FrCaI3 in Pnma, No. 62 by HISS => calculated electronic band gap at the HISS level 5.29 eV, calculated HISS minimum direct gap minus fundamental gap 0.01 eV
SrCaSn in Pnma by HISS => calculated electronic band gap at the HISS level 0.77 eV, calculated HISS minimum direct gap minus fundamental gap 0.00 eV